Simulation summary

DFT-HSE06 predicts that LaAuOSe (space group #67) has a computed minimum direct band gap of 1.86 eV.